Computed values

[HISS] B6N5 (space group C2/m): HISS-predicted energy gap = 0.00 eV